DFT results

Compound	Symmetry	Case	Functional	Remark	Binding energy to the dislocation (positive if they attract, Fermi level at mid-gap, charge -1 at the core and 0 in the bulk) [eV]	Binding energy to the dislocation (positive if they attract, charge 0) [eV]
germanium	Fd-3m	C on an interstitial site at the Shockley partial with a 30° angle between Burgers vector and dislocation line, Burgers vector 1/6⟨112⟩, line along ⟨110⟩, glide plane (111), core structure: glide set, with its core atoms paired along the line, one defect per 16.1 Å of line	r²SCAN	this method missed its lab check in Si	1.73	1.63